Simulation summary

- BaCoNiAs2 (space group I-4m2), (100) surface, 5.9 Å film: LDA work function 3.05 eV
- η-AuSn₄ (001) (space group Ccce, orthorhombic), 12.9 Å thick film: r2SCAN work function 4.29 eV